crystal, space group, method, result
As2 Na1 Ni1 Rb1, Cmcm, r²SCAN, electric field gradient (EFG) Vzz at rubidium nuclei -2.81 ×10²¹ V/m²; EFG asymmetry parameter η at the Rb site 0.25; unsigned quadrupole coupling constant (QCC) of Rb 9.08 MHz; highest-frequency Rb NQR line 4.58 MHz; electric field gradient (EFG) Vzz at sodium nuclei 0.56 ×10²¹ V/m²; EFG asymmetry parameter η at the Na site 0.72
Co1 La1 Sc3, Pm-3m, r²SCAN, average partial charge on lanthanum by Bader partitioning 0.49 e; average partial charge on scandium by Bader partitioning 1.07 e; average partial charge on cobalt by Bader partitioning -3.69 e
Al1 Ca3 P3, Cmce, r2SCAN shifted to the HSE06 gap, long-wavelength refractive index 2.73; electronic part of the relative permittivity (εel) 7.46; real part of the complex refractive index at 589 nm 3.13; optical birefringence (λ → ∞) 0.053; birefringence value (Δn) at λ = 589 nm 0.121; optical absorption edge at 1 μm⁻¹ (direct transitions only) 2.25 eV
Au2 Br6 V1, C2/c, r2SCAN+U+rVV10, volume 28.3 A^3/atom
Ba1 Ge1 In3, I4mm, r²SCAN, formation energy per atom -0.43 eV per atom
Ce1 I7 Tl3, Cm, r2SCAN+rVV10, average Bader volume of Tl 33.2 Å³; average Bader volume of Ce 20.8 Å³; average Bader volume of I 46.7 Å³
C3 F4, Pbcn, r2SCAN+rVV10, electron effective mass along the a axis 0.65 m_e; electron effective mass along [001] 0.67 m_e; electron effective mass me* along the b direction 0.74 m_e
K2CaHfSe4, P2/m, r2SCAN+rVV10, electron effective mass me* along the b direction 0.23 m_e; electron effective mass along [101] 1.3 m_e; electron effective mass at 5° from [10−1] 11 m_e